DFT results

compound & space group & system & method & remark & result \\
\hline
Al2CuAgTe4 & I-42m, no. 121 & - & HISS & - & K_0 53 GPa \\
Ga4BAs5 & R3m & - & HISS & - & theoretical minimum direct energy gap 0.936 eV \\
PdTa2 & P4/nmm, no. 129 & shear strain of +2.25% between the [001] and [100] directions & PET-OMAD-S (machine-learned potential) & without LO-TO splitting & ω_max(Γ) 189 1/cm \\
CdMgS2 & P4/mmm, no. 123 & - & r2SCAN & - & theoretical density 4.355 g/cm^3; avg. NN distance r_NN 2.674 Å; unit-cell edge length a 3.782 Å; c-axis lattice parameter 5.355 Å; mean Mg-site bond distance (CN = 6) 2.675 Å \\
TiSi2C3 & P3m1, no. 156 & - & TPSS & - & theoretical minimum direct energy gap 1.236 eV \\
GaZn2HgBa & Imm2, no. 44 & under 2 GPa & HISS+SOC & - & theoretical band gap E_g 0.0 eV \\
CuPtZr6 & Pm-3, no. 200 & - & PBEsol & - & K_0 125 GPa \\
Hg2Cd3Se5 & I-4m2, no. 119 & ε_[100] = +1%, uniaxial & Stillinger-Weber (force field) & - & strain energy 0.597 meV atom⁻¹; uniaxial stress (tension positive) 0.685 GPa \\